Calculated properties

| compound | symmetry | method | result |
|---|---|---|---|
| C7H4N3OTl | P21/c | r2SCAN+rVV10 | E above hull 366 meV atom⁻¹; E_coh 5.11 eV per atom; crystal density 3.03 g/cm³; SOC-corrected formation energy 0.083 eV per atom |
| La5Co2Sb | I4/mcm | r2SCAN meta-GGA | total magnetic moment per atom 0.00 μ_B/atom |
| Nd(NH2SO3)3·2H2O | P-1 | r2SCAN+rVV10 | shear modulus 16.6 GPa; tensile modulus 42.0 GPa; ν 0.26; crystal density 2.78 g/cm³; bulk modulus (K) 26.8 GPa; elastic anisotropy index Aᵁ 1.2 |
| Rb2BaNpO5 | Immm | r2SCAN shifted to the HSE06 gap | n(0) 1.84; electronic part of the relative permittivity (εel) 3.40; refractive index n (λ = 589 nm) 1.88; long-wavelength refractive-index anisotropy 0.055; birefringence (λ = 589 nm) 0.057; Vd 35 |
| TiNb2V | P4/mmm | r2SCAN meta-GGA | Ti 3d electron count per atom (filled states) 2.8; mean energy of the filled titanium 3d states measured from the Fermi level -1.31 eV; Nb 4d electron count per atom (filled states) 4.4; mean energy of the filled niobium 4d states measured from the Fermi level -1.80 eV; V 3d electron count per atom (filled states) 3.8; mean energy of the filled vanadium 3d states measured from the Fermi level -1.64 eV |
| HfZr2PdCu2Al3 | Amm2 | r2SCAN meta-GGA | magnitude of the Zr quadrupole coupling constant 31.3 MHz; frequency of the uppermost Zr NQR line 9.06 MHz; zz component of the Pd electric-field-gradient tensor in its principal axis system -5.27 ×10²¹ V/m²; ηQ(Pd) 0.20; magnitude of the Pd quadrupole coupling constant 84.1 MHz; frequency of the uppermost Pd NQR line 25.0 MHz |
| cubic antiperovskite Ba3AsN | - | r2SCAN+rVV10 | electron effective mass m* 0.34 mₑ |
| Mn4Co8Al3Ge | R-3m | r2SCAN meta-GGA | ħω_p 2.23 eV; Fermi velocity vF (rms) 2.23 ×10⁵ m/s; product of electrical resistivity ρ and carrier mean free path λ 25.4 ×10⁻¹⁶ Ω m²; smallest intraband plasma frequency 2.20 eV; largest intraband plasma frequency 2.25 eV; ρλ along the most favorable axis 24.8 ×10⁻¹⁶ Ω m² |
| Ti2Ir5ZnB2 | P4/mbm | r2SCAN meta-GGA | DOS at EF with SOC 0.22 per eV per atom; SOC-corrected cohesive energy 6.21 eV per atom |
| Cs3TaTe2S2 | Fmm2 | r2SCAN+rVV10 | average volume per atom 42.3 Å^3/atom |
| BaMgAu2Ga | I-4m2 | r2SCAN meta-GGA | E_form -0.64 eV per atom |
| Ba2TaNb4O9 | P4/mmm | r2SCAN meta-GGA | nearest-neighbour Ta–O distance 1.95 Å; nearest-neighbour Nb–O distance 2.09 Å; nearest-neighbour Ba–O distance 2.83 Å |